First-principles data

the gas-phase dissociative ionization e⁻ + ClNO → NCl⁺ + O + 2 e⁻ was studied in ωB97M-V//ωB97X-D3(BJ) (remark: not checked against measurements), where its thermochemical threshold energy at 0 K equals 16.08 eV. the electron-induced loss of a singly charged fluorine cation from gas-phase C2HF5 leaving neutral CHF2CF2 and 2 free electrons (parent molecule: pentafluoroethane) was studied in PBE0-D3(BJ)//ωB97X-D3(BJ), where its thermochemical threshold energy at 0 K equals 22.64 eV. the electron-impact fragmentation of TeHI gas into the cation TeH⁺ and the atomic anion I⁻ was studied in CCSD(T)//ωB97X-D3(BJ) (remark: not checked against measurements), where its thermochemical threshold energy at 0 K equals 7.57 eV. the gas-phase dissociative ionization e⁻ + WCl5(OiPr) → WCl4(OiPr) + Cl⁺ + 2 e⁻ was studied in PBE0-D3(BJ)//ωB97X-D3(BJ) (remark: not checked against measurements), where its thermochemical threshold energy at 0 K equals 15.33 eV. Within ωB97M-V//ωB97X-D3(BJ), the gas-phase ion-pair formation e⁻ + InMe2(nBu) → InMe2⁻ + nBu⁺ (rearranged) + e⁻ (remark: not checked against measurements) is found to have a thermochemical threshold energy at 0 K of 8.29 eV. Within CCSD(T)//ωB97X-D3(BJ), the reaction InF2I(g) + e⁻ → InFI⁻(g) + F(g) (remark: not checked against measurements) is found to have a thermochemical threshold energy at 0 K of 1.20 eV. Within B2GP-PLYP-D3(BJ)//ωB97X-D3(BJ), the electron-attachment-induced cleavage of vapor-phase SiFClBrI into neutral SiFBrI and the atomic chlorine anion (remark: not checked against measurements) is found to have a thermochemical threshold energy at 0 K of 1.02 eV. Within r²SCAN-D4//ωB97X-D3(BJ), the gas-phase dissociative ionization e⁻ + WO2(NMe2) → WO2⁺ + NMe2 + 2 e⁻ (remark: not checked against measurements) is found to have a thermochemical threshold energy at 0 K of 12.95 eV. the reaction CHClI(g) + e⁻ → CClI⁺(g) + H(g) + 2e⁻ was studied in ωB97M-V//ωB97X-D3(BJ) (remark: not checked against measurements), where its thermochemical threshold energy at 0 K equals 12.38 eV. Within PBE0-D3(BJ)//ωB97X-D3(BJ), the gas-phase ion-pair formation e⁻ + Hf(OMe)3(SMe) → Hf(OMe)3⁺ + SMe⁻ + e⁻ (remark: not checked against measurements) is found to have a thermochemical threshold energy at 0 K of 8.06 eV. Within B2GP-PLYP-D3(BJ)//ωB97X-D3(BJ), the gas-phase dissociative electron attachment e⁻ + SiMe(SiH3) → Si(SiH3)⁻ + CH3 (remark: not checked against measurements) is found to have a thermochemical threshold energy at 0 K of 1.30 eV. the gas-phase ion-pair formation e⁻ + WCpH → WH⁺ + Cp⁻ + e⁻ was studied in ωB97M-V//ωB97X-D3(BJ) (remark: not checked against measurements), where its thermochemical threshold energy at 0 K equals 10.27 eV. formation of a rearranged CCl2CH⁺ ion via e⁻ + C2HCl3 → CCl2CH⁺ + Cl + 2e⁻ in the gas phase (parent molecule: trichloroethylene) was studied in ωB97M-V//ωB97X-D3(BJ), where its thermochemical threshold energy at 0 K equals 12.39 eV. Within ωB97M-V//ωB97X-D3(BJ), the gas-phase dissociative electron attachment e⁻ + Si(OH)(OtBu)2 → Si(OtBu)2 + OH⁻ (remark: not checked against measurements) is found to have a thermochemical threshold energy at 0 K of 1.57 eV. the gas-phase dissociative ionization e⁻ + ZrCpMe → ZrCp⁺ + CH3 + 2 e⁻ was studied in CCSD(T)//ωB97X-D3(BJ) (remark: not checked against measurements), where its thermochemical threshold energy at 0 K equals 8.59 eV. Within B2GP-PLYP-D3(BJ)//ωB97X-D3(BJ), the gas-phase ion-pair formation e⁻ + EtCOMe → CH3CO⁺ + C2H5⁻ + e⁻ (parent molecule: 2-butanone) (remark: not checked against measurements) is found to have a thermochemical threshold energy at 0 K of 10.68 eV.